We ran finite-field PBEsol on those unreacted Si-H bonds that were held in place (8 per cell) around the step AsH3(g) → AsH2* + H* (at two bonded surface atoms (bare Si and bare Si)) on otherwise H-saturated Si(110) surface (1.3 nm² surface cell) (remark: not checked against measurements; each bond is taken as a local mode) and found that its integrated molar absorption coefficient summed over their IR stretching bands (before the step, field normal to the surface) is 57 km/mol. When those unreacted Ge-H bonds that were held in place (4 per cell) around the step O-H* + SiMe3(NMe2) → O-SiMe3* + HNMe2 on Ge(100)-(2×1), with one OH and one H on each dimer, and every OH on the same side of the row (1.3 nm² cell) is calculated with finite-field PBEsol (remark: not checked against measurements; the product may have lower forms; each bond is taken as a local mode), the sum of the infrared intensities of their stretching vibrations after the step, for light polarized along the surface normal is 68 km/mol. When those unreacted O-H bonds that were held in place (5 per cell) around the step O-H* + SiH2I2 → O-SiH2I* + HI on OH-terminated α-cristobalite SiO2(101) with 4.9 single Si-OH groups per nm² (1.6 nm² surface cell) is calculated with finite-field PBEsol (remark: not checked against measurements; the product may have lower forms; each bond is taken as a local mode), the sum of the infrared intensities of their stretching vibrations after the step, for light polarized along the surface normal is 36 km/mol. We ran finite-field PBEsol on those unreacted Si-H bonds that were held in place (4 per cell) around the step SiH4(g) → SiH3* + H* (at two bonded surface atoms (bare Si and bare C)) on otherwise H-terminated 4H-SiC(11-20) (1.1 nm² surface cell) (remark: not checked against measurements; each bond is taken as a local mode) and found that its integrated molar absorption coefficient summed over their IR stretching bands (before the step, field normal to the surface) is 89 km/mol.